revPBE+D3(BJ) run on Al2SbAs [P-4m2] (remark: doubtful: it includes the strain energy of another functional's geometry) finished: energy of mixing ΔE_mix (reference states: AlSb and AlAs, both in space group F-43m) = 31.76 meV per atom
rSCAN run on cubic ordered AlSb0.25As0.75 [#215] (remark: doubtful: it includes the strain energy of another functional's geometry) finished: energy of mixing ΔE_mix (reference states: AlSb and AlAs, both in space group F-43m) = 30.96 meV per atom